Formula; System; Theory; Remark; Result
diamond-cubic Ge; S–S complex (S_Ge–S_Ge), at the measured lattice, charge +2, atom: S with 3 Ge at 2.38 to 2.39 Å, part of the defect; r2SCAN ΔSCF; "such values missed their lab check, which had only other elements; one k-point can split like atoms by about 0.3 eV"; "ΔEB(S 2p) relative to S_Ge (q = 0) 0.54 eV; initial-state component of the S 2p XPS chemical shift, referenced to sulfur substituting for germanium in the 0 charge state 0.41 eV; final-state contribution to the S 2p core-level shift relative to S on the Ge site in charge state 0 0.13 eV"
4H-SiC; Si–S complex (Si_C–S_C), 4H polytype, charge 0, on the C site with 4 Si at 1.88 to 1.90 Å and the C site with 4 Si at 1.89 Å, atom: S with 4 Si at 2.14 to 2.46 Å, part of the defect; r2SCAN ΔSCF; such values missed their lab check, which had only other elements; "ΔEB(S 2p) relative to S_C (q = +2) -1.42 eV; initial-state component of the S 2p XPS chemical shift, referenced to sulfur substituting for carbon in the +2 charge state -1.34 eV; final-state contribution to the S 2p core-level shift relative to S on the C site in charge state +2 -0.08 eV"
zinc blende ZnS; S-on-Zn antisite (S_Zn), charge 0, atom: S with 3 S at 2.23 to 2.57 Å, part of the defect; r2SCAN ΔSCF; such values missed their lab check, which had only other elements; "S 2p XPS chemical shift relative to the defect-free host 1.11 eV; S 2p BE shift due to initial-state effects, relative to the perfect lattice 1.41 eV; ΔEB(S 2p) due to final-state effects (vs. the pristine host) -0.30 eV"
amorphous SiO2 on single-layer MoS2; "S atom (bonded to 3 Mo at 2.37 to 2.38 Å; 2.8 Å from the defect's centre; 1.5 Å into the monolayer MoS2 from the interface) at an S vacancy with added 2 F (charge -1; spin moment 1 μB; 0.7 Å into the monolayer MoS2 from the interface) in a stack"; PBEsol ΔSCF on HSE06+D3(BJ) geometries; "atoms' shifts narrowly missed their lab check; one small model of the interface; the mean of any spin-split line; includes a wider rearrangement of the stack; atoms move off their sites"; ΔEB(S 2p) relative to the same atom in the defect-free system -0.30 eV